Calculated properties

With DFT-r2SCAN, we obtain for an In atom (bonded to 6 O; 3.02 Å from the defect) at interstitial H (charge -1; as a hydroxyl; nearest metals In at 2.5 Å, In at 2.6 Å, In at 2.8 Å, In at 2.8 Å and In at 3.0 Å) in a-In$_{2}$O$_{3}$ (remark: such values missed their lab check, which had only other elements; a learned potential made the glass; it may ionize in a larger cell; metals trap two of the electrons, and in HSE06 such forms are almost never as stable as charge +1; includes a lasting rearrangement of the glass) a ¹¹⁵In nuclear quadrupole coupling constant (C_Q) of -236 MHz and an asymmetry parameter η of the electric field gradient tensor of 0.44.
With LAK on r²SCAN geometries, we obtain for an In atom (bonded to 5 O; 2.59 Å from the defect) at an O vacancy holding one H (charge -1; as H on metal; the missing O was bonded to 2 In and 1 Ga; nearest metals In at 1.6 Å, Ga at 1.8 Å, In at 2.2 Å, In at 3.5 Å and In at 3.5 Å) in a-InGaO (In:Ga = 2:1) (remark: such values missed their lab check, which had only other elements; a learned potential made the glass; it may ionize in a larger cell; metals trap two of the electrons, and in HSE06 such forms are almost never as stable as charge +1) a ¹¹⁵In nuclear quadrupole coupling constant (C_Q) of -286 MHz.
With LAK on r²SCAN geometries, we obtain for an In atom (bonded to 5 O at 2.05 to 2.36 Å) in amorphous In-Ga-Zn oxide (In:Ga:Zn = 2:3:1) (defect-free, quenched sample 4) (remark: such values missed their lab check, which had only other elements; a learned potential made the glass) a ¹¹⁵In nuclear quadrupole coupling constant (C_Q) of 247 MHz.
With DFT-r2SCAN, we obtain for an In atom (bonded to 5 O; 2.95 Å from the defect) at an O vacancy with one H 2.3 Å away (charge -1; as H on metal; the missing O was bonded to 1 In and 3 Zn; the metals nearest to the vacant site are In at 1.9 Å, Zn at 2.0 Å, Zn at 2.2 Å, Zn at 2.2 Å and In at 3.0 Å) in a-InZnO (In:Zn = 1:1) (remark: such values missed their lab check, which had only other elements; a learned potential made the glass; it may ionize in a larger cell; metals trap two of the electrons, and in HSE06 such forms are almost never as stable as charge +1) a ¹¹⁵In nuclear quadrupole coupling constant (C_Q) of 271 MHz and an asymmetry parameter η of the electric field gradient tensor of 0.16.
Calculations on an In atom (neighbours O at 2.13, 2.15, 2.16 and 2.17 Å; H at 1.86 Å; nearest metal In at 3.30 Å; 1.86 Å from the defect) at an O vacancy holding one H (charge -1; as H on metal; the missing O was bonded to 4 In; nearest metals In at 2.0 Å, In at 2.4 Å, Zn at 2.6 Å, In at 2.8 Å and In at 2.8 Å) in amorphous In-Ga-Zn oxide (In:Ga:Zn = 10:1:1) with LAK on r²SCAN geometries (remark: such values missed their lab check, which had only other elements; a learned potential made the glass; it may ionize in a larger cell; metals trap two of the electrons, and in HSE06 such forms are almost never as stable as charge +1; includes a lasting rearrangement of the glass) yield a ¹¹⁵In nuclear quadrupole coupling constant (C_Q) of 265 MHz and an asymmetry parameter η of the electric field gradient tensor of 0.34.
With DFT-r2SCAN, we obtain for an In atom (bonded to 5 O; 2.49 Å from the defect) at an O vacancy holding one H (charge -1; as H on metal; the missing O was bonded to 2 In and 2 Zn; nearest metals Zn at 1.8 Å, Zn at 2.0 Å, In at 2.3 Å, In at 2.7 Å and Zn at 3.4 Å) in a-InZnO (In:Zn = 1:5) (remark: such values missed their lab check, which had only other elements; a learned potential made the glass; it may ionize in a larger cell; metals trap two of the electrons, and in HSE06 such forms are almost never as stable as charge +1) a ¹¹⁵In nuclear quadrupole coupling constant (C_Q) of 292 MHz and an asymmetry parameter η of the electric field gradient tensor of 0.30.
Calculations on an In atom (bonded to 5 O; to 6 O without the defect; 2.67 Å from the defect) at an O vacancy (charge +2; the missing O was bonded to 2 In and 2 Zn; nearest metals Zn at 2.3 Å, Zn at 2.3 Å, In at 2.7 Å, In at 3.0 Å and Zn at 3.0 Å) in a-InZnO (In:Zn = 1:2) with HSE06 on r²SCAN geometries (remark: such values missed their lab check, which had only other elements; a learned potential made the glass) yield a ¹¹⁵In nuclear quadrupole coupling constant (C_Q) of 220 MHz.
Calculations on an In atom (bonded to 5 O; to 6 O without the defect; 3.77 Å from the defect) at an O vacancy (charge +2; the missing O was bonded to 4 In; nearest metals In at 2.2 Å, In at 2.4 Å, In at 2.7 Å, In at 2.7 Å and In at 3.3 Å) in a-InGaO (In:Ga = 3:1) with DFT-r2SCAN (remark: such values missed their lab check, which had only other elements; a learned potential made the glass; includes a lasting rearrangement of the glass) yield a ¹¹⁵In nuclear quadrupole coupling constant (C_Q) of -174 MHz and an asymmetry parameter η of the electric field gradient tensor of 0.23.